crystal & functional & remark & unrelaxed work of separation [J/m²] \\
\hline
amorphous SiO2 with a MoTi metal gate & r2SCAN meta-GGA & a learned potential made the glass; the effective work function missed its lab check & 2.571 \\
amorphous SiO2 with a PtTi metal gate & r2SCAN meta-GGA & a learned potential made the glass & 1.926 \\